Computed values

[DFT-LDA] hexagonal NaMgP [#186]: lowest optical phonon at the zone centre (negative if imaginary) = 63.26 cm⁻¹
[DFT (PBE)] hexagonal LiTaF3 [#194]: lowest optical phonon at the zone centre (negative if imaginary) = -107.5 cm⁻¹
[optB88-vdW] trigonal Se [#154]: lowest optical phonon at the zone centre (negative if imaginary) = 114.9 cm⁻¹
[SevenNet-0 (machine-learned potential)] InGa3As3Sb [Amm2], +3% shear strain between [010] and [100]: lowest optical phonon at the zone centre (negative if imaginary) = 49.41 cm⁻¹
[DFT-LDA] SiSn [Pmma] (remark: doubtful): lowest optical phonon at the zone centre (negative if imaginary) = -34.01 cm⁻¹
[DFT (PBEsol)] rhombohedral B2Al5As5Sb2 [#160]: lowest optical phonon at the zone centre (negative if imaginary) = 37.06 cm⁻¹
[DFT (PBEsol)] orthorhombic RbCeOSe [#25]: lowest optical phonon at the zone centre (negative if imaginary) = 51.44 cm⁻¹
[PET-OMAD-S+D3(BJ) (machine-learned potential)] rutile MgF2 [P42/mnm], -3.6% biaxial strain in the (001) plane, other dimensions held: lowest optical phonon at the zone centre (negative if imaginary) = -72.86 cm⁻¹